Calculated properties

Task: estimate the DFT (r2SCAN) result for PdNb₆Ta in Pm3̄.
Answer: Vzz(Ta) 0.00 ×10²¹ V/m², Vzz(Nb) 11.2 ×10²¹ V/m², asymmetry parameter η of the Nb EFG tensor 0.22, magnitude of the Nb quadrupole coupling constant 86.5 MHz, highest Nb NQR frequency 14.4 MHz and Vzz(Pd) 0.00 ×10²¹ V/m²